HgAg2GeTe2S2 in C2 by DFT (r2SCAN) -> E_f -0.20 eV/atom